{"formula": "gallium arsenide", "case": "interstitial rhodium atom, charge -1, atom: As with 4 Ga at 2.40 to 2.55 Å and 1 Rh at 2.47 Å, 2.5 Å from the defect", "xc": "r2SCAN ΔSCF", "remark": "such values missed their lab check; one k-point can split like atoms by about 0.3 eV", "As 3d binding energy shift with respect to the pristine bulk [eV]": -0.57, "As 3d initial-state CLS vs. defect-free bulk [eV]": -0.43, "ΔEB(As 3d) due to final-state effects (vs. the pristine host) [eV]": -0.14}